Simulation summary

FeSeO [P21/c] was studied in PET-OMat-S (machine-learned potential), where its incompressibility equals 69 GPa.
the Mn-Fe-Pt-Ni compound MnFe2PtNi2 [P2/m] was studied in PET-OMat-S (machine-learned potential), where its incompressibility equals 198 GPa.
the Pu-Pd compound PuPd [Pnma] was studied in PBEsol, where its incompressibility equals 88 GPa.
Within HSE06, MgIn2Se2Te2 [C2] is found to have an incompressibility of 26 GPa.
Within MACE-MPA-0 (machine-learned potential), the magnesium lutetium tantalum oxide Mg2LuTaO6 [R3] is found to have an incompressibility of 151 GPa.
Na2MgCl2Br2 [Cmmm] was studied in vdW-DF2, where its incompressibility equals 20 GPa.
the Ta-Ir-Co compound TaIr2Co [Ama2] was studied in SevenNet-0 (machine-learned potential), where its incompressibility equals 289 GPa.
Ba4AsTe2I [I4/mmm] was studied in r²SCAN, where its incompressibility equals 29 GPa.
Within PET-OMat-S (machine-learned potential), the cesium lanthanum cadmium selenide CsLaCdSe3 [Cmcm] is found to have an incompressibility of 19 GPa.
Within r²SCAN, the Ag-Cu compound AgCu5 [P2/m] is found to have an incompressibility of 148 GPa.
the Ag-Ni-Au compound AgNi6Au [P4/mmm] was studied in PET-OMat-S (machine-learned potential), where its incompressibility equals 176 GPa.
Within r²SCAN, HfPdFeGa [F-43m] (remark: not the ground state) is found to have an incompressibility of 146 GPa.
RuCo4NiGa2 [R-3m] was studied in PET-OMat-S (machine-learned potential), where its incompressibility equals 186 GPa.
Within SevenNet-l3i5 (machine-learned potential), the tantalum palladium silicide Ta2PdSi2 [P4/mbm] is found to have an incompressibility of 187 GPa.
Lu6P3As2Bi [C2/m] was studied in PET-OMat-S (machine-learned potential), where its incompressibility equals 80 GPa.
Within rVV10, O [Cmcm] (P-1 before relaxation) is found to have an incompressibility of 17 GPa. As measured, O2 (γ, Pm-3n) has a bulk modulus of 2.24 GPa (54 K, calculated from measured elastic constants).